Simulation summary

In2AlAs2Sb (space group Imm2), +2.4% biaxial strain in the (010) plane; PET-OMat-S (machine-learned potential); volume per atom 30.7 Å³/atom
Ge$_{2}$BiSb$_{3}$Te$_{8}$ (space group No. 8), -1.5% uniaxial deformation along [010]; PBE; calculated band gap 0.00 eV
FeCoNi (space group No. 38); PBEsol; volume per atom 10.6 Å³/atom
Sn3PtS8 (space group R-3m); vdW-DF; E$_{form}$ -0.48 eV/atom